| Crystal | Symmetry | Functional | Result |
|---|---|---|---|
| NbVWRu | #216 | r2SCAN | bare intraband plasma frequency ħω_p 3.24 eV; ħω of the lowest plasmon 10.79 eV; −Re(ε)/Im(ε) at a wavelength of 633 nm 0.14; solar absorptance of an opaque sample 32 %; VLT (10 nm film) 13 %; mean interband ε″ (800–2500 nm) 86 |
| Sc2CoAuC | P4/mmm | r2SCAN | ⟨q_Bader⟩(Sc) 1.69 e; ⟨q_Bader⟩(Co) 0.01 e; ⟨q_Bader⟩(Au) -1.66 e; ⟨q_Bader⟩(C) -1.73 e |
| Ag2HgSiO4 | Fmm2 | r2SCAN | ρ 7.34 g cm⁻³ |
| RhPt3Ge2 | #26 | r2SCAN | occupation n_4p per Ge atom 2.7; occupied Ge 4p band center relative to the Fermi level -5.12 eV |
| Ag3Sn | I4/mmm | r2SCAN | bare intraband plasma frequency ħω_p 7.02 eV; lowest of the three principal unscreened plasma energies 6.57 eV; ħω of the lowest plasmon 9.10 eV; −Re(ε)/Im(ε) at a wavelength of 633 nm 0.64; solar absorptance of an opaque sample 26 %; VLT (10 nm film) 23 % |
| Tb3ReB7 | Cmcm | r2SCAN | shear modulus of elasticity 142 GPa; modulus of elasticity 336 GPa; Poisson ratio (ν) 0.18; ρ 9.30 g cm⁻³; bulk modulus 175 GPa; universal elastic anisotropy index 0.08 |
| Cu6IrO8Br | Fm-3m | r2SCAN | m_e* 3.50 m0 |
| LaSn | #63 | r2SCAN | average volume of lanthanum atoms by Bader partitioning 27.0 Å^3; average volume of tin atoms by Bader partitioning 37.4 Å^3 |